First-principles data

Si5C in P2/m, neutral Si interstitial, 24-atom cell
functional: HSE06
near-Fermi-level density of states (DOS, window half-width ≈ 0.4 eV): 0.043 states/eV per atom

MoCo₃Al₂(101) surface in P4/mmm, No. 123, 13.1 Å thin film
functional: BLYP
near-Fermi-level density of states (DOS, window half-width ≈ 0.2 eV): 0.676 states/eV per atom

RuFeIr4 in Pmmm, neutral Ru-on-Ir antisite (next to 4 Fe, 7 Ir and 1 Ru), 36-atom cell, from the pure elements
functional: PET-OMat-S (machine-learned potential)
defect formation enthalpy ΔHf: 0.2 eV

CaPt₃B in Pm, No. 6
functional: r²SCAN
cell length a: 3.991 Å
unit-cell parameter b: 3.991 Å
c-axis lattice parameter: 4.930 Å

CoNiSi₂(100) surface in P2₁, No. 4, 4.4 Å thin film
functional: LDA
work function Φ: 4.9 eV

MnFe2Ni2 in R-3m
functional: r²SCAN
volume per atom: 12 Å³ per atom

CSi₇(100) surface in C2/m, No. 12, 7.5 Å thin film
functional: vdW-DF-cx
work function Φ: 4.8 eV

MoPt₂SiGe₂ in Pmc2₁, No. 26, neutral C interstitial, 24 atoms per supercell
functional: r²SCAN
near-Fermi-level density of states (DOS, window half-width ≈ 0.4 eV): 0.266 states/eV per atom

MgSn2HgTe4 in P2/m, neutral Hg vacancy, 32-atom cell, from the pure elements
functional: BLYP
remark: doubtful: it includes the strain energy of another functional's geometry
defect formation enthalpy ΔHf: -0.2 eV

Rh₃NiB₂ in C2/m, No. 12
functional: r2SCAN+rVV10
E_form: -0.3 eV atom⁻¹

SrAuZnSi2 in I-4m2, (100) surface, 6.4 Å film
functional: r²SCAN
near-Fermi-level density of states (DOS, window half-width ≈ 0.2 eV): 0.397 states/eV per atom

Ce₄Cu₄O₄TeS₃ in I4mm, No. 107
functional: SevenNet-0 (machine-learned potential)
bulk elastic modulus: 76 GPa

V2TiO5 in Cmcm, (001) surface, 9.7 Å film
functional: HSE06
surface formation energy: 1.1 J/m²

SmScO3 in Pnma, (100) surface, 5.7 Å film
functional: GGA-PBEsol
surface formation energy: 1.2 J/m²

KGaH₂(001) surface in Cmcm, No. 63, 4.5 Å thin film
functional: r2SCAN-L
computed minimum direct band gap: 1.734 eV

KAlS2 in C2, neutral K interstitial, 32-atom cell
functional: r²SCAN
remark: doubtful: the moment doesn't fit the electron count, so bands are partly filled on this k-mesh
computed largest energy gap near the Fermi level: 3.457 eV
computed energy gap between occupied and unoccupied states: 0.000 eV

Sr₂LaCu₉ in C2/m, No. 12, neutral Cu vacancy (site 3 of 3), 36-atom supercell, referenced to the pure elements
functional: r²SCAN
defect formation enthalpy ΔHf: 0.9 eV

CdHg₂Zn₂Se₅(100) surface in I4̄m2, No. 119, 4.2 Å thin film
functional: r²SCAN
computed Eg: 1.8 eV

HfZr₂SeSTe₄ in Cm, No. 8
functional: r2SCAN+D3(BJ)
density: 6.275 g/cc
average nearest-neighbor distance ⟨dNN⟩: 2.723 Å
cell length a: 20.22 Å
unit-cell parameter b: 3.897 Å
c-axis lattice parameter: 6.600 Å
lattice angle β of the conventional cell: 90.68 degrees

C15 NbCr₂, Fe incorporated on the Cr sublattice, site fraction 1/16
functional: BLYP
remark: doubtful: it includes the strain energy of another functional's geometry
substitution energy: 0.0 eV

MgTi4InN2 in P-6m2, (11-20) surface, 4.6 Å film
functional: r²SCAN
near-Fermi-level density of states (DOS, window half-width ≈ 0.2 eV): 0.686 states/eV per atom

LuAgSn in P31m
functional: HISS
near-Fermi-level density of states (DOS, window half-width ≈ 0.4 eV): 0.111 states/eV per atom

ZnHfN₂ in I4̄2d, No. 122
functional: MACE-MPA-0 (machine-learned potential)
C44: 50.89 GPa
Poisson's ratio (Hill): 0.340
longitudinal wave speed cL in a polycrystal: 4.373 km/s
isotropic aggregate VS: 2.151 km/s
Debye temperature ΘD from the average sound velocity: 300.2 K

CrFCl₂ in Immm, No. 71, Se incorporated on the Cl sublattice, site fraction 1/16
functional: r2SCAN+rVV10
total spin magnetic moment of the cell: 1 μ_B
largest on-site spin moment: 2.523 μ_B

Cd2ZnS2Te in P3m1
functional: rSCAN
remark: doubtful: it includes the strain energy of another functional's geometry
E_form: -0.7 eV atom⁻¹

MgY2CoO6 in R-3
functional: GGA-PBEsol
remark: without LO-TO splitting
ω_max(Γ): 702 cm^-1

chalcopyrite CdSnAs₂ in I4̄2d, No. 122
functional: GGA-PBEsol
remark: doubtful: the k-points may have missed a band edge, or a crossing of bands
computed energy gap between occupied and unoccupied states: 0.019 eV

Mn4InCo7Si4 in Amm2, middle pair
functional: PBEsol+DMFT
maximum dynamically screened moment of a d shell in the paramagnetic state: 3.351 μ_B
highest instantaneous on-site magnetic moment of the d electrons: 3.536 μ_B

HfS₂ in R3̄m, No. 166, isolated sheet, 3 monolayers
functional: r2SCAN+D3(BJ)
ionization potential: 6.7 eV

U₃ReO₁₂ in Im3̄m, No. 229
functional: GAM
net magnetic moment μ: 0.1 μB/atom

Pt₃PdNi₄(110) surface in P4mm, No. 99, 3.8 Å thin film
functional: HSE06
computed Eg: 0.0 eV

AsSe in Fm-3m
functional: rMGGAC
near-Fermi-level density of states (DOS, window half-width ≈ 0.4 eV): 0.540 states/eV per atom